DFT results

[r2SCAN ΔSCF] β-Ga2O3 [C2/m], oxygen-site nitrogen next to gallium-site germanium, charge 0, on the Ga site with 4 O at 1.84 to 1.87 Å and the O site with 4 Ga at 1.87 to 2.07 Å, atom: Ge with 1 N at 1.79 Å and 3 O at 1.79 to 1.80 Å, part of the defect (remark: such values missed their lab check): core-level Ge 2p binding-energy shift (relative to Ge on Ga's site at charge +1) = -0.94 eV, initial-state part of the Ge 2p shift (relative to Ge on Ga's site at charge +1) = -0.79 eV, final-state (screening) part of the Ge 2p shift (relative to Ge on Ga's site at charge +1) = -0.15 eV
[PBEsol ΔSCF on r2SCAN geometries] C [Fd-3m], Ge on C's site next to interstitial H, charge +1, atom: Ge with 4 C at 1.77 to 1.79 Å, part of the defect (remark: such values missed their lab check): core-level Ge 2p binding-energy shift (relative to Ge on C's site at charge 0) = 0.92 eV